{"compound": "melt-quenched amorphous InGaZnO4 (quench rate 3 K/ps)", "system": "H on metal at an O vacancy holding two H (charge 0)", "method": "HSE06 on r2SCAN geometries", "remark": "such values missed their lab check, which had only other elements; a learned potential made the glass; some sites include a lasting rearrangement of the glass", "size of the quadrupole coupling C_Q of ²H (mean over 14 sites) [MHz]": 0.064, "size of the quadrupole coupling C_Q of ²H (lowest of 14 sites) [MHz]": 0.042, "size of the quadrupole coupling C_Q of ²H (highest of 14 sites) [MHz]": 0.086, "scatter (1σ) of the size of the quadrupole coupling C_Q of ²H (over 14 sites) [MHz]": 0.013}